First-principles data

Q: What does r²SCAN give for Ti4MoBi (space group C2/m)?
A: The electron occupation of the 3d subshell per titanium atom is 2.9, the occupied Ti 3d band center relative to the Fermi level is -1.28 eV, the electron occupation of the 4d subshell per molybdenum atom is 5.5, the occupied Mo 4d band center relative to the Fermi level is -1.81 eV, the electron occupation of the 6s subshell per bismuth atom is 1.6 and the occupied Bi 6s band center relative to the Fermi level is -12.07 eV.

Q: What does r2SCAN shifted to the HSE06 gap give for Ca₂AuN (space group #160)?
A: The refractive index for 589 nm light polarised normal to the c axis is 3.77 and the RI at 589 nm (along c) is 4.03.

Q: What does r2SCAN+U give for CsMo(AsO$_4$)$_2$ (space group P$\bar{1}$)?
A: The NN As–O separation is 1.63 angstrom, the NN Mo–O separation is 1.90 angstrom and the NN Cs–O separation is 3.17 angstrom.

Task: estimate the r2SCAN+rVV10 result for Li3Sm2DyTe6 (space group C2/m).
Answer: E$_f$ -1.5 eV atom⁻¹

Q: What does r2SCAN+SOC give for C$_{16}$H$_{18}$Cu$_4$I$_4$N$_6$ (space group P$\bar{1}$)?
A: The spin-orbit-induced spin splitting in the valence band is 0.00 meV, the VB spin-splitting coefficient α is 0.00 eV Å, the SOC-induced conduction-band spin splitting is 0.00 meV and the spin-splitting parameter α of the conduction band is 0.00 eV Å.

Q: What does r²SCAN give for Y2Co4InGe3 (space group P-4m2)?
A: The ρλ product along the least favorable axis is 47.4 ×10⁻¹⁶ Ω m².

Q: What does r²SCAN give for Ti$_4$NbMn (space group C2/m)?
A: The unscreened free-carrier plasma energy ħω_p is 3.08 eV, the minimum unscreened plasma energy over polarizations is 2.80 eV, the lowest plasmon frequency is 9.77 eV, the solar absorptance at zero transmittance is 39 %, the daylight transmittance of a 10 nm film is 16 % and the spectral width of the indefinite-permittivity range is 0.00 eV.

Q: What does r2SCAN+rVV10 give for Ba$_2$InTiSe$_5$ (space group Cmc2$_1$)?
A: The maximum sphere-projected spin moment is 0.85 μB, the average spin splitting in the highest 1 eV of occupied states is 0.001 eV, the average spin splitting in the lowest 1 eV of unoccupied states is 0.007 eV and the stabilization energy of the best altermagnetic state over the best competing magnetic state is -0.1 meV per magnetic atom.

Q: What does r2SCAN+rVV10 give for CsBaBiCl$_6$ (space group P$\bar{3}$1c)?
A: The EFG tensor eigenvalue V$_{zz}$ for Cs is 2.61 ×10²¹ V/m², the η$_Q$(Cs) is 0.00, the Cs quadrupolar coupling constant C$_Q$ (absolute value) is 0.217 MHz, the highest Cs NQR frequency is 0.046 MHz, the EFG tensor eigenvalue V$_{zz}$ for Ba is 5.99 ×10²¹ V/m² and the η$_Q$(Ba) is 0.00.

Task: estimate the r2SCAN+U+rVV10 result for potassium tetrachloromanganate(II) (space group P2$_1$/c).
Answer: Mn magnetic moment 4.32 μB

Q: What does r2SCAN+rVV10 give for CrTiTe4 (space group P2/m)?
A: The C$_{46}$ is 0.1 GPa.

Task: estimate the r²SCAN result for SrCa2TeO6 (space group P21/c).
Answer: electron effective mass along [010] 0.51 m₀, conduction-band effective mass along a 0.52 m₀ and effective mass of electrons along the ab-plane normal 0.57 m₀